DFT results

[r2SCAN] rhombohedral KYO₂ (#166): density = 4.15 g/cm³, energy above competing phases = -142 meV/atom, cohesive energy = 5.67 eV/atom
[r2SCAN] orthorhombic NiIrP (2 1 0) surface (#62), spin-restricted: surface energy = 1.5 J/m²
[r2SCAN+rVV10] AlF3 (Pm-3m): density = 3.02 g/cm³, energy above competing phases = 18 meV/atom, cohesive energy = 5.49 eV/atom [lab value: AlF3 (R-3c): density 3.2 g/cm³, cohesive energy 5.35 eV per atom (heats of formation)]
[r2SCAN+rVV10] Y3GaO6 (Cmc21): formation energy = -3.5 eV per atom
[r2SCAN+rVV10] zinc-blende CdS (F-43m): lattice thermal conductivity along a at 300 K by the Boltzmann equation in r2SCAN = 12.83 W/(m K), lattice thermal conductivity along b at 300 K by the Boltzmann equation in r2SCAN = 12.83 W/(m K), lattice thermal conductivity along c at 300 K by the Boltzmann equation in r2SCAN = 12.83 W/(m K), free path beyond which half of the heat is carried at 300 K by the Boltzmann equation in r2SCAN = 140.6 nm, mean lattice thermal conductivity with one isotope of each element at 300 K by the Boltzmann equation in r2SCAN = 13.51 W/(m K), share of the heat-carrying phonons' scattering that is by four-phonon collisions at 300 K by the Boltzmann equation in r2SCAN = 34.9 % [lab value: CdS (P63mc): thermal conductivity 20 W/(m K) (along c, 300 K); CdS (greenockite, P63mc): thermal conductivity 14 W/(m K) (in the basal plane)]
[r2SCAN] tetragonal Zr₈ON₄ (#115): density = 6.87 g/cm³, energy above competing phases = 48 meV/atom, cohesive energy = 6.84 eV/atom, states at Fermi level = 0.53 per eV per atom
[AMSET without the carriers' screening of phonons (r2SCAN's bands fitted to HSE06's, with spin-orbit coupling)] 10H-SiC (#156): mobility of holes at 600 K by AMSET = 37 cm²/(V s), peak power factor with holes at 600 K by AMSET = 18.2 μW/(cm K²), Seebeck coefficient with 10¹⁹ holes per cm³ at 600 K by AMSET = 454 μV/K, peak figure of merit with holes at 600 K for an assumed lattice = 0.75, mobility of holes at 600 K by AMSET along the second-best axis = 47 cm²/(V s), rate at which polar phonons scatter holes in the pure crystal at 600 K = 24.0 per ps
[r2SCAN] monoclinic CaPd₄Si₃ (#11): volume = 17 Å³ per atom
[Boltzmann equation in r2SCAN+rVV10, with Al's mass set to 107.9] tetragonal AgMg₂AlTe₄ (#121), temperature: 300, mass of: Al, mass: 107.9: mean lattice thermal conductivity at 300 K by the Boltzmann equation in r2SCAN, with one element's mass changed = 2.66 W/(m K), lattice thermal conductivity in its best direction at 300 K by the Boltzmann equation in r2SCAN, with one element's mass changed = 2.69 W/(m K), lattice thermal conductivity in its worst direction at 300 K by the Boltzmann equation in r2SCAN, with one element's mass changed = 2.59 W/(m K), ratio of the best direction's lattice thermal conductivity to the worst's at 300 K by the Boltzmann equation in r2SCAN, with one element's mass changed = 1.04, mean lattice thermal conductivity with one isotope of each element at 300 K by the Boltzmann equation in r2SCAN, with one element's mass changed = 2.69 W/(m K), mean width of the phonons, as a share of their frequency, at 300 K by the Boltzmann equation in r2SCAN, with one element's mass changed = 1.53 %
[a photodiode's simulation (drift-diffusion, with HSE06's gap and AMSET on r2SCAN's bands)] monoclinic Sb₂Se₃ (#14): photodiode bandwidth = 2.66 GHz, bandwidth-efficiency product = 2.66 GHz, saturation current density = 254.9 A/cm², quantum efficiency at 355 nm = 100 %
[r2SCAN] cubic K₃VO₄ (1 1 0) surface (#198): ionization potential = 5.3 eV
[first-order quasi-harmonic phonons in HSE06 (with r2SCAN's k-mesh correction)] Sc2InN (P63/mmc): volume at 300 K with vibrations by HSE06 = 17.27 Å³ per atom, share of the positive part of the expansion at 300 K that modes with a negative Grüneisen parameter cancel, by HSE06 = 0.00 %
[r2SCAN] CuAu-I-type MnPd: largest atomic moment = 4.13 μB, magnetisation = 0.00 T, size of the spin polarisation at Fermi level = 0.00 %, lead of parallel spins over the best other order = -160 meV per magnetic atom [lab value: MnPd (CuAuI type, P4/mmm): ordered moment 4.4 μB (for Mn, 298 K, neutron diffraction)]
[r2SCAN] Fe6RhSi (P4/mmm): net magnetic moment = 2.1 μB per atom
[r2SCAN] tetragonal CaMnC (#134): volume = 17 Å³ per atom
[G0W0 from r2SCAN] monoclinic ordered Ga₀.₂₅Al₀.₇₅N (#6): complexity factor of the holes by G0W0 = 1.9, hole mass by G0W0, in the lightest direction = 1.09 mₑ, hole mass by G0W0, in the heaviest direction = 3.26 mₑ, assured complexity factor of the holes by G0W0 = 1.9, assured density-of-states mass of the holes by G0W0 = 2.64 mₑ
[r2SCAN+rVV10] Li2Sr2Zn (Immm): net magnetic moment = 0.0 μB per atom
[r2SCAN] orthorhombic Pd₃B (#62): shear modulus = 56 GPa, Young's modulus = 154 GPa
[r2SCAN] hexagonal BaCuSb (#194): shear modulus = 33 GPa, Young's modulus = 80 GPa
[r2SCAN] tetragonal LuPaO₄ (#123): lattice thermal conductivity in its best direction at 300 K by the Boltzmann equation in r2SCAN = 10.91 W/(m K)
[HSE06] Ga4V2O9 (P-3c1): theoretical band gap = 2.5 eV
[HSE06, on the structure from r2SCAN, of the electrons alone, at long wavelengths] Zn4Ta2O9 (P-3c1): birefringence in HSE06 = 0.072, refractive index in HSE06 = 2.044
[HSE06] orthorhombic AgCu₂SbS₄ (#31): theoretical band gap = 0.5 eV
[r2SCAN] tetragonal ordered Hg₀.₂Cd₀.₈S (#119), temperature: 300: lattice thermal conductivity in its best direction at 300 K by the Boltzmann equation in r2SCAN = 2.85 W/(m K), mean lattice thermal conductivity with one isotope of each element at 300 K by the Boltzmann equation in r2SCAN = 2.40 W/(m K), share of the heat-carrying phonons' scattering that is by four-phonon collisions at 300 K by the Boltzmann equation in r2SCAN = 31.8 %, free path beyond which half of the heat is carried at 300 K by the Boltzmann equation in r2SCAN = 16.3 nm, lattice thermal conductivity along a at 300 K by the Boltzmann equation in r2SCAN = 2.85 W/(m K), lattice thermal conductivity along b at 300 K by the Boltzmann equation in r2SCAN = 2.85 W/(m K)